Calculated properties

Task: estimate the r2SCAN+rVV10 result for the point defect C(Sb) in orthorhombic antimony trisulfide (at the 4c position, 5 × S at ⟨d⟩ = 2.70 Å).
Answer: number of unpaired electrons (q = +1) 0.0, number of unpaired electrons (q = 0) 1, number of unpaired electrons (q = -1) 0.0 and C local moment for q = 0 (PAW sphere) 0.29 Bohr magnetons

Q: What does RPBE on r2SCAN geometries give for the point defect Sb(Ti) in titanium (Ti) [P63/mmc, No. 194] (remark: not checked against measurements)?
A: The Sb defect formation energy (reference: elemental bulk Sb) is -1.08 eV.

Task: estimate the r2SCAN on HSE06 geometries result for the O(i)-Se(Si) complex in silicon (Si) (charge +1, spin 1/2, about Cs symmetry, nucleus: Se with 4 Si at 2.43 to 2.59 Å, part of the defect, 2.59 Å from the atom with the most spin) (remark: probably depends on the cell's size).
Answer: spin density integrated over the atom's Voronoi cell 0.021 electrons

Task: estimate the r2SCAN+rVV10 result for the band of the O-H stretch of weakly hydrogen-bonded OH bonded to Si (one mode per cell) at the reacting site after the step O-H* + Ir(MeCp)(chd) → O-Ir(chd)* + MeCpH (chd = 1,3-cyclohexadiene) on alpha-cristobalite SiO2 (101) surface carrying 4.9 × 10¹⁴ single silanols/cm² (simulation cell of 1.6 nm²) (remark: such values missed their lab check in r2SCAN+rVV10; the product may have lower forms).
Answer: harmonic frequency 3791 cm-1 and harmonic vibrational frequency upon H-to-D isotopic substitution 2761 cm-1

Task: estimate the r2SCAN+rVV10 on rescaled r2SCAN geometries result for the point defect He(i) in trinickel aluminide (Ni3Al) [Pm-3m, No. 221] (lowest-energy site, He coordinated by 6 Ni, relative to He gas) (remark: not checked against measurements; run without spin, though r2SCAN would give the crystal moments).
Answer: E_sol (no ZPE) 4.34 eV and solution energy including r2SCAN zero-point energy 4.40 eV

Q: What does harmonic transition-state theory on rev-vdW-DF2 give for the reaction Rh(cyclo[CCHCHCHCH])(C2H4)2* → Rh(C2H4)2* + cyclo[CCHCHCHCH]* on Rh(100) (remark: this method missed its lab check on barriers; the saddle has no imaginary mode on a rigid slab)?
A: The base-10 logarithm of the per-site reverse rate constant in s⁻¹ at 300 °C and unit coverages is 9.3.

Q: What does r2SCAN meta-GGA give for C on Ge's site next to C on Ge's site in diamond-cubic Ge [Fd-3m] (net spin 0 μB at charge -2 and 1 μB at charge -3, in a metastable form at charge -2) (remark: the pair isn't bound at some charges)?
A: The ΔQ in the one-dimensional configuration coordinate diagram (-2/-3) is 1.70 amu^½ Å and the maximum atomic displacement between charge states -2 and -3 is 0.08 Å.

Task: estimate the PBEsol on HSE06 geometries result for Y on Ti's site next to Y on Ti's site in anatase TiO2 [I41/amd] (charge -1, spin 1/2, about C1 symmetry, nucleus: Ti with 6 O at 1.80 to 2.25 Å, 2.25 Å from the atom with the most spin).
Answer: ⁴⁷Ti isotropic hyperfine coupling constant 1.73 MHz, axial component of the ⁴⁷Ti hyperfine tensor, (A∥ − a_iso)/2 -0.06 MHz, CQ(⁴⁷Ti) -33.7 MHz and spin density integrated over the atom's Voronoi cell -0.011 electrons

Q: What does binary-encounter-Bethe (BEB) theory on G0W0 levels//ωB97X-D3(BJ) give for gaseous Hguan (name: N,N'-diisopropyl-N'',N''-dimethylguanidine) (remark: this method missed its lab check)?
A: The peak total electron-impact ionisation cross-section is 33.1 Å².

Task: estimate the PBE0-D3(BJ)//ωB97X-D3(BJ) result for the gas-phase protonolysis Ti(CH3CH(CH3)O)4 + HCOOH → Ti(CH3CH(CH3)O)3(HCOO) + CH3CH(CH3)OH (remark: the same calculation in ωB97M-V missed its lab check on transition metals' reaction enthalpies).
Answer: enthalpy of reaction at 298 K -2.8 kJ/mol

Task: estimate the HSE06 hybrid DFT result for La on Zr's site in HfZrO4 [Pc] (polar orthorhombic phase, Hf and Zr in alternate (001) planes, charge +1, spin 1, about C1 symmetry, nucleus: Hf with 7 O at 2.02 to 2.27 Å, 8.31 Å from the atom with the most spin) (remark: a lower, rearranged state exists; the defect's images may have set the spin's place; the isotropic part lacks core polarization).
Answer: isotropic hyperfine coupling constant of ¹⁷⁷Hf 7.89 MHz and ¹⁷⁷Hf dipolar HFC A_dip (A∥ = A_iso + 2A_dip) 2.50 MHz

Q: What does PBEsol ΔSCF on r2SCAN+rVV10 geometries give for an Al atom (in C4H10AlO3; bonded to 2 C and O, and to 2 O of the surface) of the adsorbed product of the step O-AlEt2* + O3 → O-AlEt(CH2CH2-OOOH)* (earlier: AlEt3 monomer binds at O-H and loses Et as C2H6) on hydroxylated α-Al2O3(0001) termination with 15.3 μ-OH/nm² (adsorbed at an areal density of 0.73/nm²) (remark: its lab check passed, but had no case like this; its calibration, in a metal, may not carry over; the product may have lower forms)?
A: The BE(Al 2p3/2) relative to E_vac of the surface prior to adsorption (single-line experimental calibration) is 77.06 eV.

Q: What does r2SCAN on r2SCAN+rVV10 geometries give for an N atom (in a molecule with no bond to the surface; bonded to 2 N) of intact adsorbed benzotriazole on 1 ML H(fcc)/Ru(0001) (adsorbed at an areal density of 0.99/nm²)?
A: The Bader effective charge of nitrogen in the ground state is -0.07 e.

Task: estimate the RPBE//r2SCAN+rVV10 result for the ligand transfer F* + HCl → Cl* + HF, which hands Cl to a top Y atom (originally bonded to 3 O and 3 F) on bixbyite-structure Y2O3(111) fluorinated to 3.1 F per nm² (cell area 1.94 nm²) (remark: not checked against measurements; the ligand ends on another atom).
Answer: net reaction energy including product desorption, relative to the separated reactants -0.19 eV

Task: estimate the rev-vdW-DF2 result for the reaction SiClN(CH3)2* → N(CH3)2* + SiCl* on Co/Si-terminated CoSi2(110) (remark: this method missed its lab check).
Answer: transition-state energy relative to the adsorbed reactant 0.48 eV

Q: What does DD-r2SCAN give for Cd on In's site next to P on In's site in zinc-blende InP [F-43m] (in its lowest form at each charge)?
A: The lowest eigenvalue of the elastic dipole tensor in charge state 0 (positive for lattice expansion) is -8.4 eV, the intermediate eigenvalue of the elastic dipole tensor in charge state 0 (positive for lattice expansion) is -7.5 eV and the elastic dipole tensor, max. principal value (q = 0, > 0 for expansion) is 0.7 eV.

Task: estimate the r2SCAN meta-GGA result for Mo_Al at the Σ3 (111)[1-10] STGB in CsCl-type RhAl (site of lowest segregation energy, one solute atom per 0.61 nm²).
Answer: shortest Mo–Rh interatomic distance involving the solute 2.59 Å, shortest Mo–Al interatomic distance involving the solute 2.83 Å, Hirshfeld magnetic moment of the molybdenum solute 1.32 Bohr magnetons and Voronoi cell volume of the Mo solute 13.8 Å³

Q: What does r2SCAN+rVV10 give for a GaS multilayer of 4 layers with stacking sequence AbbA, CaaC, AbbA, BccB (stacking order: bottom → top, anions: uppercase) (remark: not checked against measurements)?
A: The interlayer adhesion energy per interface is 15.55 meV/Å^2, the dipole potential step (upper vacuum relative to lower vacuum) is -10.3 mV and the perpendicular 2D polarization P⊥ (positive from bottom to top) is -0.091 pC/m.

Task: estimate the DD-PBE0 on HSE06 geometries result for the F(i)-Mn(Ga) complex in gallium nitride (GaN) (charge +1, spin 1, about Cs symmetry, nucleus: Mn with 1 F at 1.85 Å and 4 N at 1.87 to 1.91 Å, part of the defect and with the most spin) (remark: not checked against measurements; may be spin-contaminated).
Answer: manganese-55 quadrupolar coupling constant -60.9 MHz

Task: estimate the optB88-vdW//rev-vdW-DF2 result for CoCl2 adsorbed on Co/Si-terminated CoSi(100) precovered with 3.4 N(CH3)2 per nm² (1.17 nm² cell) (remark: the same calculation in rev-vdW-DF2 missed its lab check on clean surfaces).
Answer: adsorption energy (negative values indicate binding) -3.28 eV and shift in adsorption energy vs. the clean surface (positive if weaker) 0.57 eV

Task: estimate the B2GP-PLYP-D3(BJ)//ωB97X-D3(BJ) result for the gas-phase dissociative electron attachment e⁻ + Ti(vinyl)(NMe2)3 → Ti(vinyl)(NMe2)2 + NMe2⁻ (remark: not checked against measurements).
Answer: reaction threshold energy from thermochemistry at 0 K 3.24 eV

Q: What does r2SCAN-D4//ωB97X-D3(BJ) give for the addition WOF4(g) + H2S(g) → W(OH)(SH)F4(g) (remark: not checked against measurements)?
A: The enthalpy barrier at 298 K with respect to the free reactants on the singlet potential energy surface is 84.4 kJ/mol.

Task: estimate the TASK result for an Al vacancy near the interface of pseudomorphic Al0.25Ga0.75N on GaN(0001) (6.1-Å depth in Al0.25Ga0.75N relative to interface 2, where Al0.25Ga0.75N meets the (000-1) N-face of GaN, 4 bonds to N) (remark: one site in one model; not converged with the cell's size; the same calculation in HSE06 missed its lab check).
Answer: disproportionation energy U_eff for 2 D^q → D^(q+1) + D^(q−1), q = -2 0.35 eV

Q: What does transition-state theory with Eckart tunneling on ωB97M-V//ωB97X-D3(BJ) give for the protonolysis reaction Ni(CH2CHCH2)2(g) + HI(g) → Ni(CH2CHCH2)I(g) + CH3CHCH2(g) (remark: this method missed its lab check on rates)?
A: The decadic logarithm of the reaction rate constant in cm³ per molecule per second at 100 °C in the high-pressure limit is -16.0, the decadic logarithm of the reaction rate constant in cm³ per molecule per second at 200 °C in the high-pressure limit is -15.4, the decadic logarithm of the reaction rate constant in cm³ per molecule per second at 300 °C in the high-pressure limit is -14.9 and the decadic logarithm of the reaction rate constant in cm³ per molecule per second at 400 °C in the high-pressure limit is -14.6.